DFT results

MnAu5Zn4 in P4/mmm | r²SCAN | absorption of a small sphere in water (400 to 700 nm): 19 μm²/μm³ | absorption of a small sphere in water (700 to 1350 nm): 1.6 μm²/μm³
RhNbO4 in I41md | HSE06 | calculated band gap: 2.52 eV
CaYNi4P4 in P4/mmm | r²SCAN | permittivity at 633 nm (ε1): 1.7 | permittivity at 633 nm (ε2): 13
Ca2ZrIr3 in P63/mmc | r²SCAN | elastic constant (C11): 220 GPa | elastic constant (C12): 90.3 GPa | elastic constant (C13): 96.5 GPa | elastic constant (C33): 229 GPa | elastic constant (C44): 26.0 GPa
V2Fe3Zn in P4/mmm | r²SCAN | reflectance (450 nm): 52 % | reflectance (550 nm): 57 % | reflectance (633 nm): 59 % | reflectance (650 nm): 60 %
Sc4Ru2PtIn in R-3m | r²SCAN | reflectance (450 nm): 40 % | reflectance (550 nm): 43 % | reflectance (633 nm): 45 % | reflectance (650 nm): 47 %
Ti2Ni9Si in P4/mmm | r²SCAN | unscreened plasma energy of free electrons: 1.93 eV | least unscreened plasma energy over polarisations: 1.37 eV | lowest plasmon: 14.19 eV | plasmonic quality −ε1/ε2 at 633 nm: 0.18 | sunlight absorbed by an opaque piece: 36 % | daylight through a 10 nm film: 13 %
Ag6ClF5 in C2/m | r²SCAN | electron density of states mass: 0.38 m_e | effective density of conduction states at 300 K: 5.9e+18 per cm³ | distance to the next conduction band: 4.34 eV | hole mass: 1.5 m_e | hole density of states mass: 5.0 m_e | effective density of valence states at 300 K: 2.8e+20 per cm³